First-principles data

InSbTe3, sheet, +1% uniaxial strain along a shortest lattice vector by GGA-PBEsol (remark: doubtful) -> ionisation energy 4.8 eV
InGaSSe, sheet, uniaxial strain of +1.2% in the sheet plane, transverse to the shortest primitive vector by GGA-PBE (remark: doubtful) -> ionisation energy 6.0 eV
BiSbSeTe$_{2}$, sheet by r2SCAN meta-GGA -> ionisation energy 5.3 eV
In$_{2}$GaSe$_{3}$, sheet, uniaxial Δa/a$_{0}$ = -1%, with a the shortest lattice vector by WC -> ionisation energy 5.7 eV